First-principles data

## GeSi2 in I41/amd, (110) surface, 5.5 Å film, hydrogen-capped
DFT-HSE06 results
remark: doubtful: the cells may differ in a second way, such as a distortion that only some of them made, so their differences needn't come from the stated change
ionization potential: 5.69 eV

## ScHfPd4Ga2 in P-6m2
DFT-HSE06 results
density of states within about 0.4 eV of the Fermi level: 0.448 states/eV per atom

## Mo3S5Te in Cm, No. 8
r2SCAN+D3(BJ) results
calculated smallest direct gap: 1.498 eV

## CrCaF6 in R-3, No. 148, neutral Ca monovacancy, supercell size: 32 atoms
N12 results
net spin moment of the cell: 6 μB
largest spin moment on one atom: 1.841 μB